Simulation summary

trigonal Nb2WMoC4 (P3m1, trigonal), (11-20) facet, 7.4 Å thick | r2SCAN | surface energy 3.05 J/m²
tetragonal Sr2RuRhGe2 (P-4m2, tetragonal), neutral strontium-site vacancy, relative to the pure elements, supercell of 24 atoms | HSE06 (remark: doubtful: it includes the strain energy of another functional's geometry) | E_f 1.85 eV
rhombohedral CaZnAsH (R-3m, rhombohedral) | HSE06 | computed direct band gap 2.563 eV
Ti2Cr2CN3 (R-3m), neutral Cr vacancy, 32-atom cell | r2SCAN+rVV10 | electronic DOS in a window of about ±0.4 eV centered on the Fermi energy 0.408 states/eV per atom | spin polarization ratio near the Fermi energy 26.51 % | cell spin magnetic moment 14.82 μ_B | maximum atom-resolved spin moment 2.284 μ_B
CaF2 (Pnma), Sc substituting for Ca, 1 in 8 | r2SCAN | unit-cell edge length a 5.929 Å | b-axis lattice constant 3.562 Å | lattice parameter c 6.935 Å | mean dopant-site bond length (CN = 7) 2.269 Å | change in average atomic volume -0.551 %
Ni2AuIn4, (10-11) slab, film thickness ~7 Å, plane indexed on the ordered lattice, Ag replacing the outermost In atoms | PBEsol | electronic DOS in a window of about ±0.2 eV centered on the Fermi energy 0.547 states/eV per atom
Mg3La4Sc (P4/mmm) | r2SCAN+D3(BJ)-ATM | electronic DOS in a window of about ±0.2 eV centered on the Fermi energy 1.079 states/eV per atom
orthorhombic ordered Cs0.75Na0.25Te (Immm, orthorhombic) | PBEsol+D3 | computed direct band gap 0.636 eV
Ti7Rh (Immm), (100) surface, 6.1 Å film | vdW-DF3-opt2 | work function 3.76 eV
monoclinic RbO2 (C2/c, monoclinic) | TASK | electronic DOS in a window of about ±0.2 eV centered on the Fermi energy 1.871 states/eV per atom
Ga2Al3P5 (C2), (100) surface, 4.3 Å film | HSE03 | ionization potential 5.98 eV
trigonal Sr3RuFe2O9 (P-3m1, trigonal), manganese incorporated on the iron sublattice, 1 out of 6 | r2SCAN+rVV10 | electronic DOS in a window of about ±0.4 eV centered on the Fermi energy 0.155 states/eV per atom | spin polarization ratio near the Fermi energy 8.20 % | cell spin magnetic moment 33.86 μ_B | maximum atom-resolved spin moment 3.642 μ_B
tetragonal Ca3W2N6 (I4/mmm, tetragonal), (101) facet, 11.4 Å thick | PBEsol | ionization potential 4.05 eV
trigonal La2RhPtP2 (P3m1, trigonal), neutral rhodium-site vacancy, 54-atom host supercell | r2SCAN | electronic DOS in a window of about ±0.4 eV centered on the Fermi energy 0.373 states/eV per atom
tetragonal MgLa2Ni4Ge3 (P-4m2, tetragonal), neutral nickel-on-lanthanum antisite, 30-atom host supercell | HSE06 | electronic DOS in a window of about ±0.4 eV centered on the Fermi energy 0.468 states/eV per atom
chalcopyrite CuAlSe2 | GW (G0W0@HSE06) | computed bandgap energy 2.41 eV; vs lab value: band gap = 2.6 eV
hexagonal CrPt3 (P6_3/mmc, hexagonal), (0001) facet, 6.7 Å thick | PBEsol+DMFT | long-time d-shell moment in the paramagnet (maximum over sites) 4.228 μ_B | largest instantaneous d-electron local moment 4.332 μ_B
cubic Ti2C, phosphorus incorporated on the carbon sublattice, P doping level: 25% | HSE06 | electronic DOS in a window of about ±0.4 eV centered on the Fermi energy 0.508 states/eV per atom
La2MnIr4As3 (C222), Sb substituting for As (4-fold site), 1 in 9 | PBEsol (remark: not the ground state; doubtful: it relaxed to a cell whose proportions differ from the given one's by over 8%) | substitution energy E_sub 0.61 eV
monoclinic IrAsTe (P2_1/c, monoclinic) | PBEsol | isotropic shear modulus μ (Hill approximation) 83.27 GPa | E_Hill 210.1 GPa | Hill-averaged Poisson ratio 0.261 | longitudinal acoustic velocity (polycrystalline average) 4.896 km/s | transverse elastic wave velocity in the polycrystal 2.783 km/s | Debye temperature from elastic wave velocities 337.5 K
rhombohedral Ti2NbMoC4 (R-3m, rhombohedral), (11-20) facet, 6.1 Å thick | r2SCAN+SOC | electronic DOS in a window of about ±0.2 eV centered on the Fermi energy 0.522 states/eV per atom
orthorhombic Co6GaAl5 (Cmmm, orthorhombic), (010) facet, 12.0 Å thick | r2SCAN+rVV10 | electronic DOS in a window of about ±0.2 eV centered on the Fermi energy 0.469 states/eV per atom
orthorhombic CdZn4Se3Te2 (Imm2, orthorhombic) | r2SCAN | effective mass of electrons 0.12 m_0
SbTeBr (P3m1), sheet, 2 layers | rVV10 | computed direct band gap 0.838 eV